Formula, Symmetry, System, Functional, Formation energy E_f [eV]
Al2GaInN4, "Pm, #6", "neutral Al vacancy (site 1 of 2), 32-atom cell, from the pure elements", MACE-MPA-0 (machine-learned potential), 8.18
Mn2In2O7, "Fd-3m, #227", "neutral Mn vacancy, 44-atom cell, from the pure elements", PBE, 9.71